Simulation summary

Task: estimate the r2SCAN+rVV10 result for the ligand transfer O* + PCl3 → O-PCl2* + Cl*, which hands Cl to a top Si atom (originally bonded to 4 O) on amorphous SiO2 (1.4 free OH per nm²) (cell area 1.45 nm²) (remark: not checked against measurements; one patch of a glass that a learned potential made; the site is in a strained three-membered ring; the surface is metastable, as it has a lower form).
Answer: activation energy E_a, referenced to the adsorbed state 1.42 eV, transition-state energy vs. reactants at infinite separation 0.93 eV, reverse activation energy 2.54 eV and overall barrier (largest rise from any state to a later one) 1.42 eV

Q: What does optB88-vdW//r2SCAN+rVV10 give for the reaction Si-H* + SiH3Cl → Si-SiH2Cl* + H2 on Si(110):H with one Si–H bond per top-layer atom (supercell area of 1.25 nm²) (remark: r2SCAN+rVV10 missed its lab check on barriers)?
A: The activation energy E_a referenced to the adsorbed state is 2.24 eV and the E_TS − E(separated reactants) is 1.94 eV.